formula & space group & system & functional & remark & CBM effective mass [mₑ] \\
\hline
AlGa$_2$N$_4$Y & P2/m & - & DFT (LDA) & - & 0.39 \\
MgO$_6$Sn$_5$ & P4mm & +2.4% biaxial strain in the (001) plane, other dimensions held & PBE+D3(BJ) & - & 0.37 \\
Mg$_8$S$_4$Se$_3$Te & P3m1 & - & DFT (r2SCAN) & - & 0.26 \\
HfKLaO$_4$ & P4/nmm & - & DFT-PBEsol & - & 1.10 \\
GeO$_8$SiSn$_2$ & Immm & - & DFT-PBE & - & 0.23 \\
GeSi$_2$ & P3m1 & -1% uniaxial strain along [0001] & DFT (r2SCAN) & - & 0.27 \\
AsFeS & P2$_1$/c & -3% biaxial strain in the (100) plane & optB88-vdW & - & 2.29 \\
Pb3MgSnS5 & I4mm & +3% biaxial strain in the (100) plane & DFT-PBEsol & doubtful: the gap is so narrow that the bands may be inverted & 0.25 \\
AgO$_3$TeTl & Iba2 & +3.38% shear strain between [100] and [010] & rev-vdW-DF2 & - & 0.58 \\
BaPbZr2O6 & Amm2 & +1.5% biaxial strain in the (001) plane & DFT-PBEsol & - & 0.82 \\
CaO$_6$Sn$_2$Sr & P4/mmm & - & DFT-PBE & - & 0.15 \\
F$_6$Na$_2$Ni & Fm$\bar{3}$m & - & DFT (r2SCAN) & - & 1.95 \\
AlNbO$_4$ & Cmmm & +1% biaxial strain in the (001) plane & rSCAN & - & 0.88 \\
BiLi$_3$ & Fm$\bar{3}$m & at 2 GPa & WC & - & 0.35 \\
Lu2GaAlO6 & Cm & - & DFT-PBEsol & - & 0.36 \\
MgO$_8$Zn$_7$ & Pm & -1% uniaxial strain along [001] & DFT-PBEsol & - & 0.16 \\